DFT results

r2SCAN+rVV10 predicts that the (110) surface of ThRhSb in F-43m (ending in ThRhSb over ThRhSb) has an energy of filled surface states above the top of the valence band of 0.20 eV, a lowest empty surface level below the bottom of the conduction band of 0.30 eV and a direction-averaged surface stress (tensile positive) of 1.6 N/m. r2SCAN+rVV10 with HSE06 band edges predicts that H(i) in bulk Janus 2H-MoSeS has a trap level Et − Ev (+1/0) of 0.95 eV, a donor ionization energy (+1/0) of 0.41 eV, an acceptor ionization energy (0/−1) of 1.32 eV and a trap depth Ec − Et (0/−1) of 0.04 eV. r2SCAN+rVV10 predicts that IrTeSe4 in C2/m, no. 12 has a distance between the nearest iridium and selenium atoms of 2.50 angstrom and a distance between the nearest tellurium and selenium atoms of 2.76 angstrom. HSE gives Zr(La) in lanthanum beryllium aluminum sulfide La3BeAlS7 in P63, no. 173 a trap level Et − Ev (+1/0) of 2.11 eV, a donor ionization energy (+1/0) of 0.90 eV, an acceptor ionization energy (0/−1) of 2.88 eV and a trap depth Ec − Et (0/−1) of 0.13 eV. HSE predicts that the H(i)–H(i) pair in beta-Si3N4 has a binding energy (EF at the VBM, positive means attraction) of -0.84 eV, a binding energy (EF at midgap, positive means attraction) of 2.15 eV, a binding energy (EF at the CBM, positive means attraction) of -0.37 eV and a binding energy (neutral defects, positive means attraction) of 4.29 eV. r²SCAN gives a (010) slab of barium gallium oxide BaGa2O4 in Cmc21, no. 36 (top layer O, then 2 Ga, from the bulk band edges) an EA of 3.4 eV. HSE predicts that S on O's site next to interstitial O in monoclinic HfO2 in P21/c has a binding energy (EF at the CBM, positive means attraction) of 0.46 eV. HSE gives a (010) slab of olivine-type HoNaGeO4 (top layer a half layer of Na, then O, from the bulk band edges) (remark: 4f levels left out) an EA of 1.8 eV.